With r²SCAN+rVV10, we obtain for MoO2Cl2 adsorbed on bare Ru(0001) (coverage 0.99 per nm², reacted: split into MoO2Cl (on Ru) and Cl (on Ru), 1 Mo-Cl bond opened) (remark: this method missed its lab check; other products may be lower) a reactive adsorption energy from the gas (negative if exothermic) of -4.15 eV.
Calculations on a free-standing ZrO₂ slab (parent phase: monoclinic P21/c, orientation: (111), cation layers: 5) (with 4 × (O added as a peroxide) on each face per 49 Å² cell) with one-shot HSE06 on r²SCAN+rVV10 orbitals and geometries (remark: this method missed its lab check; the k-mesh can miss a band edge) yield an ionisation energy from the bulk band edge (mean of both faces) of 9.13 eV.
Calculations on TiO₂ in its rutile form ((110) film at -0.5% biaxial strain, space group Imma) with HSE06 on r²SCAN+rVV10 geometries (remark: not checked against measurements; its symmetry isn't settled) yield a theoretical electronic band gap of 3.42 eV.
Calculations on the O atom (of those within 4 Å) whose 1s level changes most at an O vacancy (charge 0) in amorphous In-Ga-Zn oxide (In:Ga:Zn = 4:2:3) with r²SCAN with a full core hole (remark: such values missed their lab check; a learned potential made the glass; some sites may ionize in a larger cell; some sites include a lasting rearrangement of the glass) yield an O K-edge absorption centroid shift relative to the same atom without the defect, averaged over 15 sites of -0.01 eV, a ΔE_centroid (O K-edge XAS, same atom with defect minus without, min over 15 sites) of -0.21 eV, a ΔE_centroid (O K-edge XAS, same atom with defect minus without, max over 15 sites) of 0.42 eV and a 1σ scatter of the O K-edge XAS center-of-gravity shift over 15 sites of 0.19 eV.
With r2SCAN, we obtain for N on O's site in amorphous In-Ga-Zn oxide (In:Ga:Zn = 10:1:1) (at an O site originally bonded to Ga at 1.86 Å, In at 2.18 Å, In at 2.24 Å, In at 2.28 Å, Fermi level at the conduction band minimum, against ½N2 and ½O2) (remark: a learned potential made the glass; not checked against measurements, and a related check on crystals missed; one site in one model) a ΔE_f (charge +1) of 5.49 eV and a ΔE_f (charge -1) of 4.01 eV.
With r²SCAN+rVV10, we obtain for the band of the wag of NH2 bonded to Si (mixed with the Si-N stretch of NH2 bonded to Si; the lower in wavenumber of 2 such; one mode per cell) at the reacting site after the step N-H* + MoO2Cl2 → N-MoO2Cl* + HCl on Si(100)-(2×1) with 0.5 ML NH₂ and 0.5 ML H (one of each on every dimer, NH₂ all on one side of the row) (1.2 nm² cell) (remark: the product may have lower forms) a ν̃_harm of 468 cm⁻¹ and a harmonic wavenumber after deuteration (H → D) of 373 cm⁻¹.
Calculations on substitutional P on the O site in monoclinic Ga₂O₃ (threefold (two tetrahedral Ga neighbors) O site, charge +1, P relaxed off the site, no free-carrier scattering, 1e20 defects/cm³, axes b < c < a) with r²SCAN + T-matrix and Boltzmann transport (remark: this method missed its lab check on dopants that give free carriers; the defect's scattering is probably a little low) yield a κ_L along a at 300 K of 11.8 W/mK, a phonon thermal conductivity in the b direction at 300 K of 17.7 W/mK and a lattice thermal conductivity κ_L along c* at 300 K of 15.2 W/mK.
With r2SCAN, we obtain for an In atom (neighbours O at 2.06, 2.10, 2.13 and 2.19 Å; nearest metal Ga at 2.78 Å; 1.98 Å from the defect) at an O vacancy (charge +1; the missing O was bonded to 1 In, 1 Ga and 2 Zn; nearest metals Ga at 1.8 Å, In at 2.0 Å, Zn at 2.6 Å, Zn at 2.8 Å and Zn at 2.9 Å) in amorphous indium gallium zinc oxide with an atomic ratio of In:Ga:Zn = 3:1:2 (remark: a learned potential made the glass; the structure isn't a minimum in HSE06; this form is never the stable one in HSE06) a spin-up minus spin-down s-electron count in the atomic PAW sphere of 0.027 electrons, a p-orbital spin population in the atom's PAW sphere of 0.041 electrons and a d spin density integrated over the atom's PAW sphere of 0.022 electrons.
With ωB97X-D3(BJ), we obtain for gaseous S(OH)(OEt)⁻ (doublet, rearranged, anion of: ethoxo(hydroxo)sulfur) a ZPE of 2.285 eV.
With HSE06 on r²SCAN+rVV10 geometries, we obtain for Sc in place of Al paired with O in place of N at the 180° domain wall on (10-10) in wurtzite AlN (the zigzag inversion boundary IDB*, charge +1, defect at (0.333, 0.667, 0) and (0.333, 0.667, -0.5) of the non-polar parent's cell, one defect per 93 Å² of wall, wall moving held flat) (remark: not checked against measurements; uncorrected for its images' field, which can attract the wall) an activation energy for the domain wall to step through the defect (easier direction) of 3.212 eV, a barrier to the wall stepping through the defect in the less favourable direction of 3.405 eV, a highest overall energy barrier for domain-wall motion past the defect in the easier direction of 3.405 eV and an overall barrier to wall passage through the defect, higher-barrier direction of 3.418 eV.
Calculations on substitutional Ni on the In site in bixbyite In₂O₃ (on the In site with 6 O neighbours at a mean 2.18 Å, net spin 0 μB at charge +1 and 1 μB at charge 0) with r2SCAN yield a configuration coordinate displacement ΔQ for the +1/0 transition of 2.03 amu^½ Å and a largest single-atom relaxation between charge states +1 and 0 of 0.23 angstrom.
With LAK with a full core hole on r²SCAN geometries, we obtain for an O atom (neighbours In at 2.07 Å (which has 6 O), In at 2.12 Å (6 O), In at 2.21 Å (6 O)) in amorphous InGaZnO4 (defect-free, quenched sample 6, 1 eV broadening, energy scale calibrated to ZnO's measured peak) (remark: such values missed their lab check; a learned potential made the glass) an E_onset (O K-edge, σ = 0.25 Mb) of 531.25 eV, an O K-edge XAS centroid (528–548 eV) of 537.85 eV, a location of the 1st of 2 maxima in the O K-edge absorption cross-section of 533.1 eV and a photon energy of O K-edge absorption peak 2 of 2 of 537.2 eV.